Cu9ZnGa2 (P4/mmm), neutral Cu vacancy (site 4 of 4), 48-atom cell, from the pure elements by SevenNet-l3i5 (machine-learned potential) => defect formation enthalpy ΔH_f 0.67 eV
Hf1 Ni1 P1 (#62), vanadium-on-Hf substitution, 1 in 8 by r²SCAN => density of states within about 0.4 eV of the Fermi energy 0.497 states/eV per atom
Pt9 Sn1 Zn2 (#123), Pd-on-Pt substitution (site 2 of 4), 1 in 18 by r²SCAN => density of states within about 0.4 eV of the Fermi energy 0.688 states/eV per atom
Co1 Ni3 Pt2(10-10) surface (#164), 6.8 Å film by HSE06 => density of states within about 0.2 eV of the Fermi energy 0.287 states/eV per atom, spin polarization P close to the Fermi level -10.74 %